DFT results

Q: What does DFT-HSE06 give for a (110)-oriented Ta3Ru4Al surface [P4/mmm] (6.5 Å slab)?
A: The average DOS within approximately ±0.2 eV of the Fermi level is 0.522 states/eV per atom.

Q: What does DFT-HSE06 give for a (001)-oriented Sn3TeSe3 surface [P21/m] (11.6 Å slab) (remark: doubtful)?
A: The average DOS within approximately ±0.2 eV of the Fermi level is 0.382 states/eV per atom.

Q: What does DFT-r2SCAN give for ScRh2Si [I4/mmm]?
A: The average DOS within approximately ±0.2 eV of the Fermi level is 0.275 states/eV per atom and the average Fermi velocity is 6.679 10⁵ m/s.

Q: What does DFT-HSE06 give for PdPtGe [I-4m2]?
A: The average DOS within approximately ±0.2 eV of the Fermi level is 0.224 states/eV per atom and the average Fermi velocity is 11.98 10⁵ m/s.